Compound, System, Functional, Remark, Result
the reaction cyclo[CCH2CH2CHCHCH2CH2CH]* → cyclo[CCH2CH2CHCHCH2CHCH]* + H* on Rh(100), -, optB88-vdW//rev-vdW-DF2, the same calculation in rev-vdW-DF2 missed its lab check, "forward barrier Ea,fwd, referenced to the adsorbed reactant 0.16 eV"
"H abstraction from adsorbed Hacac, leaving acac* and H*, on the (110) surface of Al/Ru-terminated RuAl", "Hacac: acetylacetone (enol), acac: acetylacetonate", rev-vdW-DF2, this method missed its lab check, "forward barrier Ea,fwd, referenced to the adsorbed reactant 0.37 eV; transition-state energy referenced to the vapor-phase reactant -1.42 eV"
CH2CCH2O(a) → CHCCH2O(a) + H(a) on the Co(0001) facet, -, optB88-vdW//rev-vdW-DF2, the same calculation in rev-vdW-DF2 missed its lab check, "forward barrier Ea,fwd, referenced to the adsorbed reactant 0.38 eV"
the reaction HfCp2(NH)* → HfCp2N* + H* on Hf/N-terminated HfN(100), -, RPBE//rev-vdW-DF2, "an adsorbate's ring lies on the surface, and has nearly left its metal", "forward barrier Ea,fwd, referenced to the adsorbed reactant 1.87 eV"
elementary step HCOOH* → HCOO* + H* on Ir(211) precovered with 1.6 cyclopentadienyl groups per nm², surface cell area 1.82 nm², RPBE//rev-vdW-DF2, -, "forward barrier Ea,fwd, referenced to the adsorbed reactant 0.09 eV; activation energy of the reverse reaction from the separately adsorbed products 1.29 eV"
"NH3* → NH2* + H* step on ruthenium(10-15) carrying 2.4 preadsorbed N,N'-dimethylacetamidinate (Me-amd) ligands per nm²", "1.69 nm² cell, Me-amd: N,N'-dimethylacetamidinate", rev-vdW-DF2, this method missed its lab check on clean surfaces' barriers, "forward barrier Ea,fwd, referenced to the adsorbed reactant 1.13 eV; activation energy of the reverse reaction from the separately adsorbed products 1.58 eV"
"Al(C2H5)Br* splitting into AlBr* and C2H5* on the (110) facet of D0₂₃-ZrAl3, Al-terminated", -, optB88-vdW//rev-vdW-DF2, the same calculation in rev-vdW-DF2 missed its lab check, "forward barrier Ea,fwd, referenced to the adsorbed reactant 0.43 eV"
surface reaction CCCHCCF* → CCCHCC* + F* over θ-CuAl2(101) (Al/Cu termination), -, optB88-vdW//rev-vdW-DF2, the same calculation in rev-vdW-DF2 missed its lab check, "forward barrier Ea,fwd, referenced to the adsorbed reactant 0.41 eV"
Si3H8(a) → SiH3SiH2SiH2(a) + H(a) on Si-terminated t-MoSi2(112) predosed to a coverage of 5.6 I atoms/nm², surface cell area 1.24 nm², optB88-vdW//rev-vdW-DF2, "the same calculation in rev-vdW-DF2 missed its lab check on clean surfaces' barriers; the surface itself rearranges; the barrier may be far too high, as the path may not begin at the reactant's lowest pose; the layer rearranges into a higher form than its reference, and a lower one may exist; the search may have missed a lower arrangement of the layer", "forward barrier Ea,fwd, referenced to the adsorbed reactant 1.24 eV"
"loss of one I atom from adsorbed SiCl3I to the surface, forming SiCl3* and I*, on Si-terminated Mo5Si3(110)", -, rev-vdW-DF2, this method missed its lab check, "forward barrier Ea,fwd, referenced to the adsorbed reactant 0.20 eV; transition-state energy referenced to the vapor-phase reactant -0.44 eV"
the reaction SiH2I2* → SiHI2* + H* on Si-terminated MnP-type RhSi(011) (axes b < a < c) precovered with 4.4 PF3 per nm², 1.58 nm² cell, rev-vdW-DF2, this method missed its lab check on clean surfaces' barriers, "forward barrier Ea,fwd, referenced to the adsorbed reactant 0.85 eV; activation energy of the reverse reaction from the separately adsorbed products 1.01 eV; transition-state energy referenced to the vapor-phase reactant 0.49 eV"
Si2H6* → SiH3SiH2* + H* on Mo(110) precovered with 6.2 I/nm², surface cell area 1.12 nm², optB88-vdW//rev-vdW-DF2, the same calculation in rev-vdW-DF2 missed its lab check on clean surfaces' barriers; it may split as it lands; the saddle is mainly another motion than the bond's breaking; a reactant or product has no intact minimum, "forward barrier Ea,fwd, referenced to the adsorbed reactant 0.16 eV"
reaction Ti(N(CH3)2)2Cl2* → Ti(N(CH3)2)Cl2* + N(CH3)2* on Al-terminated γ-TiAl(110) precovered with 3.7 CH3CH(CH2)CH3 per nm², surface cell area 1.37 nm², r2SCAN+rVV10//rev-vdW-DF2, "the same calculation in rev-vdW-DF2 missed its lab check on clean surfaces' barriers; the surface itself rearranges; the layer rearranges into a higher form than its reference, and a lower one may exist; may include a further rebuilding of the surface; the slab's lower magnetic state isn't used", "forward barrier Ea,fwd, referenced to the adsorbed reactant 2.01 eV; transition-state energy referenced to the vapor-phase reactant 1.45 eV"
"elementary step SiH2I2(ads) → SiH2I(ads) + I(ads) on CH2CHCH2-precovered (2.9 nm⁻²) δ-Ni2Si(100) with Ni termination, indexed in the b < a < c setting", surface cell area 1.05 nm², optB88-vdW//rev-vdW-DF2, "the same calculation in rev-vdW-DF2 missed its lab check on clean surfaces' barriers; the layer rearranges into a higher form than its reference, and a lower one may exist; it may split as it lands; the barrier may be too high, as the path starts above the reactants' lowest state; the saddle has no imaginary mode on a rigid slab; the barrier may be too low, as DFT didn't follow the whole path", "forward barrier Ea,fwd, referenced to the adsorbed reactant 0.97 eV"
reaction AlH3(N(CH3)3)* → AlH3* + N(CH3)3* on Al/Sc-terminated Al3Sc(111) precovered with 2.5 Me-amd per nm², "2.03 nm² cell, Me-amd: N,N'-dimethylacetamidinate", r2SCAN+rVV10//rev-vdW-DF2, "the same calculation in rev-vdW-DF2 missed its lab check on clean surfaces' barriers; the layer rearranges into a higher form than its reference, and a lower one may exist; it may split as it lands; only an estimate, as no saddle converged", "forward barrier Ea,fwd, referenced to the adsorbed reactant 0.59 eV"
the reaction cyclo[C(CHCH2)CCCHCH]* → cyclo[C(CHCH)CCCHCH]* + H* on Al-terminated NiAl(100), -, rev-vdW-DF2, this method missed its lab check, "forward barrier Ea,fwd, referenced to the adsorbed reactant 0.73 eV"
surface reaction SiHCl3_ad → SiCl3_ad + H_ad on Si-terminated NbSi2(10-12) in the presence of 9.1 coadsorbed Cl per nm², surface cell area 1.53 nm², optB88-vdW//rev-vdW-DF2, "the same calculation in rev-vdW-DF2 missed its lab check on clean surfaces' barriers; the surface itself rearranges; the layer rearranges into a lower form than its reference; an adsorbed state may be short-lived; the layer has a lower arrangement that the search missed; counts from the reactant's rearranged layer; the top may be too high, as its layer is in a higher form than the reactant's; the search may have missed a lower arrangement of the layer; may include a further rebuilding of the surface", "forward barrier Ea,fwd, referenced to the adsorbed reactant 1.91 eV"
elementary step SiI2N(CH3)2* → N(CH3)2* + SiI2* over silicon-terminated ZrSi2(021) indexed with c < a < b, -, rev-vdW-DF2, "this method missed its lab check; the barrier may be too low, as DFT didn't follow the whole path", "forward barrier Ea,fwd, referenced to the adsorbed reactant 0.38 eV"
reaction Cu(acac)2* → Cu(acac)* + acac* on Al/Cu-terminated η2-CuAl(001) (axes b < c < a), acac: acetylacetonate, r2SCAN+rVV10//rev-vdW-DF2, the same calculation in rev-vdW-DF2 missed its lab check; it probably has a faster way to split, "forward barrier Ea,fwd, referenced to the adsorbed reactant 0.41 eV; transition-state energy referenced to the vapor-phase reactant -4.16 eV"
surface reaction Si3H8_ad → SiH3SiH2SiH2_ad + H_ad on Si-terminated Mo3Si(110) in the presence of 8.9 coadsorbed Cl per nm², surface cell area 1.35 nm², optB88-vdW//rev-vdW-DF2, "the same calculation in rev-vdW-DF2 missed its lab check on clean surfaces' barriers; the barrier may be too high, as the path starts above the reactants' lowest state; the saddle has no imaginary mode on a rigid slab; the layer rearranges into a higher form than its reference, and a lower one may exist; the barrier may be too low, as DFT didn't follow the whole path", "forward barrier Ea,fwd, referenced to the adsorbed reactant 1.73 eV; transition-state energy referenced to the vapor-phase reactant 1.24 eV"
reaction Co(acac)3* → Co(CH3C(O)CHC(CH2)O)(acac)2* + H* on Co/Si-terminated CoSi(100) precovered with 20.5 Co per nm², "1.56 nm² cell, acac: acetylacetonate", RPBE//rev-vdW-DF2, "may include the slab's own magnetism; the reactant is unbound in this method, so this means little", "forward barrier Ea,fwd, referenced to the adsorbed reactant 0.13 eV"
splitting of adsorbed CHOH into adsorbed HCO and one hydrogen adatom on the silicon-terminated (210) face of HfSi (axis lengths b < c < a), -, RPBE//rev-vdW-DF2, -, "forward barrier Ea,fwd, referenced to the adsorbed reactant 0.79 eV"
reaction Ni(iPr-dad)2* → Ni(iPr-dad)* + iPr-dad* on Ni/Si-terminated NiSi(111) precovered with 3.9 CH3 per nm², "1.54 nm² cell, iPr-dad: 1,4-diisopropyl-1,4-diazabutadiene", optB88-vdW//rev-vdW-DF2, the same calculation in rev-vdW-DF2 missed its lab check on clean surfaces' barriers; DFT didn't follow the whole path, "forward barrier Ea,fwd, referenced to the adsorbed reactant 1.74 eV; transition-state energy referenced to the vapor-phase reactant 0.51 eV"
"loss of one H atom from adsorbed CH3CCH to the surface, forming CH2CCH* and H*, on Al-terminated Ni2Al3(10-11)", -, rev-vdW-DF2, this method missed its lab check, "forward barrier Ea,fwd, referenced to the adsorbed reactant 1.13 eV; transition-state energy referenced to the vapor-phase reactant -1.54 eV"
dissociation of adsorbed AlH2(N(CH3)3) into adsorbed AlH2 and adsorbed N(CH3)3 on Pt(111), -, optB88-vdW//rev-vdW-DF2, "the same calculation in rev-vdW-DF2 missed its lab check; a pose with a barely broken bond is lower; the path may rise further; only an estimate, as no saddle converged; further bonds break past the saddle", "forward barrier Ea,fwd, referenced to the adsorbed reactant 0.28 eV"
SiI3CH2CHCH2* dissociation into CH2CHCH2* and SiI3* on the Co/Si-terminated CoSi2(110) surface, -, RPBE//rev-vdW-DF2, -, "forward barrier Ea,fwd, referenced to the adsorbed reactant 1.32 eV; transition-state energy referenced to the vapor-phase reactant 1.32 eV"
SiCl4* → SiCl3* + Cl* on Si-terminated C54-TiSi2(111) with preadsorbed CH3 at 8.8 nm⁻², surface cell area 1.36 nm², r2SCAN+rVV10//rev-vdW-DF2, "the same calculation in rev-vdW-DF2 missed its lab check on clean surfaces' barriers; the surface itself rearranges; may include a further rebuilding of the surface; the barrier may be too low, as DFT didn't follow the whole path", "forward barrier Ea,fwd, referenced to the adsorbed reactant 1.84 eV; transition-state energy referenced to the vapor-phase reactant 1.47 eV"
"loss of CH3 from adsorbed Ti(CH3)Cl3, giving TiCl3* and CH3*, on Al-terminated Al3Ti(110) already carrying 5.7 C2H5 per nm²", surface cell area 1.4 nm², r2SCAN+rVV10//rev-vdW-DF2, "the same calculation in rev-vdW-DF2 missed its lab check on clean surfaces' barriers; an adsorbed state may be short-lived; the program warned about an electronic state; the layer rearranges into a higher form than its reference, and a lower one may exist; a lower path may have been missed; only an estimate, as no saddle converged", "forward barrier Ea,fwd, referenced to the adsorbed reactant 1.74 eV"